DFT results

[r2SCAN meta-GGA] NbBa3KO6 (R-3c), at 600 K: lattice thermal conductivity κL of an individual 100 nm crystallite along the a axis = 1.3 W m⁻¹ K⁻¹, phonon thermal conductivity in the b direction inside one 100 nm grain = 1.3 W m⁻¹ K⁻¹, lattice contribution to the thermal conductivity along c within one grain of size 100 nm = 1.4 W m⁻¹ K⁻¹